{"compound": "Pnnm RuP2(010) on R-3c AlF3(10-11)", "method": "r2SCAN+rVV10 with HSE06 band edges", "valence band offset (RuP2 relative to AlF3) [eV]": 5.75, "conduction band offset (RuP2 relative to AlF3) [eV]": -3.95}
{"compound": "BeAl2O4(010) [Pnma]/NaI(100) [Fm-3m] interface", "method": "r2SCAN+rVV10 with HSE06 band edges", "valence band offset (BeAl2O4 relative to NaI) [eV]": -2.58, "conduction band offset (BeAl2O4 relative to NaI) [eV]": 1.36}
{"compound": "MgO2H2(0001) [P-3m1]/GaS(0001) [P6_3/mmc] interface", "method": "r2SCAN+rVV10 with HSE06 band edges", "valence band offset (MgO2H2 relative to GaS) [eV]": 0.479, "conduction band offset (MgO2H2 relative to GaS) [eV]": 4.74}
{"compound": "CaGeN2(100) [I-42d]/SiO2(10-10) [P3_221] interface", "method": "r2SCAN+rVV10 with HSE06 band edges", "valence band offset (CaGeN2 relative to SiO2) [eV]": 2.40, "conduction band offset (CaGeN2 relative to SiO2) [eV]": -1.46}
{"compound": "BaMg2Bi2(0001) [P-3m1]/CdSe(110) [F-43m] interface", "method": "r2SCAN+rVV10 with HSE06 band edges", "valence band offset (BaMg2Bi2 relative to CdSe) [eV]": 1.28, "conduction band offset (BaMg2Bi2 relative to CdSe) [eV]": 0.455}
{"compound": "SrCN2(01-12) [R-3m]/CdBr2(0001) [P6_3mc] [4H polytype] interface", "method": "r2SCAN+rVV10 with HSE06 band edges", "valence band offset (SrCN2 relative to CdBr2) [eV]": 2.92, "conduction band offset (SrCN2 relative to CdBr2) [eV]": 3.44}
{"compound": "Ia-3 Lu2O3(110) on R-3c NdAlO3(11-20)", "method": "r2SCAN+rVV10 with HSE06 band edges", "remark": "4f levels left out", "valence band offset (Lu2O3 relative to NdAlO3) [eV]": 0.183, "conduction band offset (Lu2O3 relative to NdAlO3) [eV]": 0.222}
{"compound": "NaYS2(10-14) [R-3m]/K2PtS2(011) [Immm] interface", "method": "r2SCAN+rVV10 with HSE06 band edges", "valence band offset (NaYS2 relative to K2PtS2) [eV]": -1.24, "conduction band offset (NaYS2 relative to K2PtS2) [eV]": -0.463}
{"compound": "P-3m1 BaMg2As2(0001) on I4/mmm Nd2O2Te(101), fit 2", "method": "r2SCAN+rVV10 with HSE06 band edges", "remark": "4f levels left out", "valence band offset (BaMg2As2 relative to Nd2O2Te) [eV]": 0.584, "conduction band offset (BaMg2As2 relative to Nd2O2Te) [eV]": -0.0149}
{"compound": "As2Te3(001) [C2/m]/Ba2PCl(01-12) [R-3m] interface, lattice match 2", "method": "r2SCAN+rVV10 with HSE06 band edges", "valence band offset (As2Te3 relative to Ba2PCl) [eV]": -0.105, "conduction band offset (As2Te3 relative to Ba2PCl) [eV]": -1.26}
{"compound": "CdSe(10-10) [P6_3mc]/BaZrO3(100) [Pm-3m] interface", "method": "r2SCAN+rVV10 with HSE06 band edges", "valence band offset (CdSe relative to BaZrO3) [eV]": 1.18, "conduction band offset (CdSe relative to BaZrO3) [eV]": -2.05}
{"compound": "ZrGeTe4(010) [Cmc2_1]/SnO2(100) [P4_2/mnm] interface", "method": "r2SCAN+rVV10 with HSE06 band edges", "valence band offset (ZrGeTe4 relative to SnO2) [eV]": 3.18, "conduction band offset (ZrGeTe4 relative to SnO2) [eV]": 0.970}
{"compound": "In2Se3(10-10) [P6_1]/KErS2(0001) [R-3m] interface", "method": "r2SCAN+rVV10 with HSE06 band edges", "remark": "4f levels left out", "valence band offset (In2Se3 relative to KErS2) [eV]": 0.192, "conduction band offset (In2Se3 relative to KErS2) [eV]": -1.14}
{"compound": "Cmcm YBO3(100) on Fm-3m PbSe(100)", "method": "r2SCAN+rVV10 with HSE06 band edges", "valence band offset (YBO3 relative to PbSe) [eV]": -3.11, "conduction band offset (YBO3 relative to PbSe) [eV]": 3.69}
{"compound": "KPrS2(10-14) [R-3m]/SrTiO3(100) [Pm-3m] interface", "method": "r2SCAN+rVV10 with HSE06 band edges", "remark": "4f levels left out", "valence band offset (KPrS2 relative to SrTiO3) [eV]": 1.47, "conduction band offset (KPrS2 relative to SrTiO3) [eV]": 1.21}
{"compound": "PbSe(110) [Fm-3m]/ZrSiO4(100) [I4_1/amd] interface", "method": "r2SCAN+rVV10 with HSE06 band edges", "valence band offset (PbSe relative to ZrSiO4) [eV]": 3.80, "conduction band offset (PbSe relative to ZrSiO4) [eV]": -2.38}